Simulation summary

Compound & Space group & Functional & Formation energy [eV per atom] \\
\hline
tetragonal Ir$_{5}$Si$_{4}$ & #83 & r²SCAN & -0.43 \\
monoclinic NdSm$_{2}$Ta$_{3}$O$_{12}$ & #13 & r²SCAN & -3.53 \\
tetragonal MnFeOsIr$_{2}$ & #107 & r²SCAN & -0.15 \\
Mn2RhTe2 & P-4m2 & r²SCAN & -0.44 \\
Sc2Ti6N7 & Fm-3m & GGA-PBEsol & -1.88 \\
orthorhombic ordered GaSb$_{0.125}$As$_{0.875}$ & #25 & r²SCAN & -0.41 \\
triclinic LiGd$_{7}$Cu$_{15}$TaO$_{32}$ & #1 & r²SCAN+U & -1.91 \\
triclinic MnAl$_{30}$GeO$_{48}$ & #1 & r²SCAN & -3.10 \\